Computed values

crystal & system & method & remark & result \\
\hline
clean Pt(111) & ordered monolayer of the sulfonic acid C6H6O3S (R-SO3H → RSO3* + ½ H2, R = phenyl) & rev-vdW-DF2 & not checked against measurements; a small difference, which magnifies errors; at one density or more, includes a rearrangement of the surface & differential reaction energy per molecule from 3.75 to 4.28 molecules/nm² (negative = favorable) -1.1 eV; differential reaction energy per molecule from 4.28 to 5.00 molecules/nm² (negative = favorable) -1.1 eV \\
pristine (100) face of MgO & ordered monolayer of the carboxylic acid C13H26O2 (R-COOH → RCOO* + H*, R = dodecyl, H* on a surface anion) & rev-vdW-DF2 & not checked against measurements; a small difference, which magnifies errors & differential reaction energy per molecule from 3.25 to 3.79 molecules/nm² (negative = favorable) -2.4 eV; differential reaction energy per molecule from 3.79 to 4.55 molecules/nm² (negative = favorable) -2.9 eV \\
bare Re(0001) & ordered monolayer of the thiol C6H6S (R-SH → RS* + ½ H2, R = phenyl) & optB88-vdW on rev-vdW-DF2 geometries & not checked against measurements; a small difference, which magnifies errors & differential reaction energy per molecule from 4.36 to 5.08 molecules/nm² (negative = favorable) -2.1 eV \\
clean rutile SnO$_{2}$(110) & ordered monolayer of the sulfonic acid C18H38O3S (R-SO3H → RSO3* + H*, R = octadecyl, H* on a surface anion) & r2SCAN+rVV10 on rev-vdW-DF2 geometries & not checked against measurements; sensitive to the slab's thickness; a small difference, which magnifies errors & differential reaction energy per molecule from 2.33 to 3.11 molecules/nm² (negative = favorable) -3.6 eV \\
bare Co(0001) & ordered monolayer of the alcohol C18H38O (R-OH → RO* + ½ H2, R = octadecyl) & r2SCAN+rVV10 on rev-vdW-DF2 geometries & not checked against measurements; a small difference, which magnifies errors & differential reaction energy per molecule from 3.81 to 4.76 molecules/nm² (negative = favorable) -2.4 eV; differential reaction energy per molecule from 4.76 to 5.44 molecules/nm² (negative = favorable) -0.4 eV \\
clean Al(111) & ordered monolayer of the amine C18H39N (R-NH2 → RNH2*, R = octadecyl) & optB88-vdW on rev-vdW-DF2 geometries & not checked against measurements; a thicker slab binds a little more weakly; a small difference, which magnifies errors & differential reaction energy per molecule from 3.63 to 4.15 molecules/nm² (negative = favorable) -2.4 eV; differential reaction energy per molecule from 4.15 to 4.84 molecules/nm² (negative = favorable) -2.2 eV \\
bare NiAl(110) & ordered monolayer of the phosphonic acid C18H39O3P (R-PO(OH)2 → RPO3* + H2, R = octadecyl) & r2SCAN+rVV10 on rev-vdW-DF2 geometries & not checked against measurements; a small difference, which magnifies errors; at one density or more, the molecules pull a cation off the surface, and may etch it & differential reaction energy per molecule from 3.46 to 4.33 molecules/nm² (negative = favorable) -1.0 eV \\
clean Ta(110) & ordered monolayer of the phosphonic acid C8H19O3P (R-PO(OH)2 → RPO3* + H2, R = octyl) & rev-vdW-DF2 & not checked against measurements; a small difference, which magnifies errors & differential reaction energy per molecule from 3.72 to 4.35 molecules/nm² (negative = favorable) -3.2 eV; differential reaction energy per molecule from 4.35 to 5.21 molecules/nm² (negative = favorable) -2.7 eV \\
bare wurtzite ZnO(10-10) & ordered monolayer of the phosphonic acid C6H7O3P (R-PO(OH)2 → RPO3H* + H*, R = phenyl, H* on a surface anion) & BEEF-vdW on rev-vdW-DF2 geometries & not checked against measurements; a small difference, which magnifies errors; at one density or more, protons moved, so the layer isn't quite the equation's product & differential reaction energy per molecule from 2.39 to 2.98 molecules/nm² (negative = favorable) -3.0 eV; differential reaction energy per molecule from 2.98 to 3.98 molecules/nm² (negative = favorable) -1.5 eV \\
pristine (110) face of RuAl & ordered monolayer of the carboxylic acid C19H38O2 (R-COOH → RCOO* + ½ H2, R = octadecyl) & BEEF-vdW on rev-vdW-DF2 geometries & not checked against measurements; r2SCAN+rVV10's magnetism here may be an artefact; a small difference, which magnifies errors & differential reaction energy per molecule from 3.19 to 3.99 molecules/nm² (negative = favorable) -3.1 eV; differential reaction energy per molecule from 3.99 to 5.32 molecules/nm² (negative = favorable) -1.4 eV \\
bare GaN(10-10) & ordered monolayer of the thiol C4H10S (R-SH → RS* + H*, R = butyl, H* on a surface anion) & optB88-vdW on rev-vdW-DF2 geometries & not checked against measurements; a small difference, which magnifies errors & differential reaction energy per molecule from 2.43 to 3.04 molecules/nm² (negative = favorable) -3.2 eV; differential reaction energy per molecule from 3.04 to 4.06 molecules/nm² (negative = favorable) -3.0 eV \\
bare (1$\bar{1}$02)-oriented α-Al$_{2}$O$_{3}$ substrate & ordered monolayer of the carboxylic acid C7H6O2 (R-COOH → RCOO* + H*, R = phenyl, H* on a surface anion) & optB88-vdW on rev-vdW-DF2 geometries & not checked against measurements; a small difference, which magnifies errors & differential reaction energy per molecule from 2.74 to 4.11 molecules/nm² (negative = favorable) -3.8 eV \\
bare AlN(10-10) & ordered monolayer of the amine C10H6F17N (R-NH2 → RNH2*, R = 1H,1H,2H,2H-perfluorodecyl) & optB88-vdW on rev-vdW-DF2 geometries & not checked against measurements; a small difference, which magnifies errors; at one density or more, protons moved, so the layer isn't quite the equation's product & differential reaction energy per molecule from 2.16 to 2.59 molecules/nm² (negative = favorable) -3.9 eV; differential reaction energy per molecule from 2.59 to 3.24 molecules/nm² (negative = favorable) -3.6 eV \\
clean Cu(110) & ordered monolayer of the thiol C10H5F17S (R-SH → RS* + ½ H2, R = 1H,1H,2H,2H-perfluorodecyl) & BEEF-vdW on rev-vdW-DF2 geometries & not checked against measurements; without the metal adatoms that real thiolates bind; a thicker slab binds a little more weakly; a small difference, which magnifies errors & differential reaction energy per molecule from 2.79 to 3.19 molecules/nm² (negative = favorable) -1.9 eV; differential reaction energy per molecule from 3.19 to 3.72 molecules/nm² (negative = favorable) -2.3 eV \\
bare rutile TiO2(110) & ordered monolayer of the carboxylic acid C12H22O2 (R-COOH → RCOO* + H*, R = undec-10-enyl, H* on a surface anion) & r2SCAN+rVV10 on rev-vdW-DF2 geometries & not checked against measurements; sensitive to the slab's thickness; a small difference, which magnifies errors; at one density or more, protons moved, so the layer isn't quite the equation's product & differential reaction energy per molecule from 2.61 to 3.49 molecules/nm² (negative = favorable) -2.2 eV \\
bare tetragonal SrTiO3(001), TiO2-ended & ordered monolayer of the phosphonic acid C4H11O3P (R-PO(OH)2 → RPO3H* + H*, R = butyl, H* on a surface anion) & rev-vdW-DF2 & not checked against measurements; a small difference, which magnifies errors; at one density or more, a proton has passed between the heads, so the equation gives their average form & differential reaction energy per molecule from 3.30 to 4.95 molecules/nm² (negative = favorable) -1.3 eV \\
pristine (001) surface of β-Mo$_{2}$N & ordered monolayer of the thiol C12H26S (R-SH → RS* + ½ H2, R = dodecyl) & rev-vdW-DF2 & not checked against measurements; r2SCAN+rVV10's magnetism here may be an artefact; the uncoated surface has a lower, rebuilt form; a small difference, which magnifies errors & differential reaction energy per molecule from 3.69 to 5.54 molecules/nm² (negative = favorable) -2.7 eV \\
clean Ir(111) & ordered monolayer of the carboxylic acid C13H10O2 (R-COOH → RCOO* + ½ H2, R = biphenyl-4-yl) & optB88-vdW on rev-vdW-DF2 geometries & not checked against measurements; a thicker slab probably binds a little more strongly; a small difference, which magnifies errors & differential reaction energy per molecule from 3.93 to 4.49 molecules/nm² (negative = favorable) -2.0 eV; differential reaction energy per molecule from 4.49 to 5.24 molecules/nm² (negative = favorable) -1.3 eV \\
clean Ag(111) & ordered monolayer of the phosphonic acid C6H2F5O3P (R-PO(OH)2 → RPO3H* + ½ H2, R = pentafluorophenyl) & r2SCAN+rVV10 on rev-vdW-DF2 geometries & not checked against measurements; a small difference, which magnifies errors & differential reaction energy per molecule from 2.78 to 3.47 molecules/nm² (negative = favorable) -2.5 eV; differential reaction energy per molecule from 3.47 to 3.97 molecules/nm² (negative = favorable) -1.9 eV \\
bare CoSi2(111), ending in a Si-Co-Si trilayer & ordered monolayer of the carboxylic acid C5H10O2 (R-COOH → RCOO* + ½ H2, R = butyl) & optB88-vdW on rev-vdW-DF2 geometries & not checked against measurements; a small difference, which magnifies errors; at one density or more, includes a rearrangement of the surface & differential reaction energy per molecule from 4.10 to 5.47 molecules/nm² (negative = favorable) 0.5 eV \\
Ge(111) with every atop Ge site capped by one H atom & ordered monolayer of the alkyne C14H26 (Ge-H* + R-C≡CH → Ge-CH=CHR*, R = dodecyl) & optB88-vdW on rev-vdW-DF2 geometries & not checked against measurements; a small difference, which magnifies errors & differential reaction energy per molecule from 3.61 to 4.81 molecules/nm² (negative = favorable) -3.6 eV \\
clean rutile GeO$_{2}$(110) & ordered monolayer of the phosphonic acid C6H7O3P (R-PO(OH)2 → RPO3H* + H*, R = phenyl, H* on a surface anion) & optB88-vdW on rev-vdW-DF2 geometries & not checked against measurements; sensitive to the slab's thickness; a small difference, which magnifies errors; at one density or more, not every molecule is bonded to the surface; at one density or more, protons moved, so the layer isn't quite the equation's product; at one density or more, a proton has passed between the heads, so the equation gives their average form & differential reaction energy per molecule from 3.74 to 4.20 molecules/nm² (negative = favorable) -1.3 eV \\
pristine (010) surface of β-Ga$_{2}$O$_{3}$ & ordered monolayer of the sulfonic acid C6H6O3S (R-SO3H → RSO3* + H*, R = phenyl, H* on a surface anion) & optB88-vdW on rev-vdW-DF2 geometries & not checked against measurements; the uncoated surface has a lower, rebuilt form; a small difference, which magnifies errors & differential reaction energy per molecule from 1.46 to 2.91 molecules/nm² (negative = favorable) -2.8 eV; differential reaction energy per molecule from 2.91 to 4.37 molecules/nm² (negative = favorable) -2.4 eV \\